Calculated properties

OFR2 gives a neutral Ag vacancy (site 2 of 6) in Ag15In4Bi (P4/mmm) (40-atom cell) a density of states within about 0.4 eV of the Fermi energy of 0.331 states/eV per atom.